Simulation summary

Within GFN1-xTB (tight binding), NbPtS$_4$ (P2/m) (remark: doubtful: it relaxed to a cell whose proportions differ from the given one's by over 8%) is found to have a volume per atom of 16.3 Å³ per atom. Within DFT-PBEsol, HfNbCN (R3m) is found to have a volume per atom of 11.2 Å³ per atom.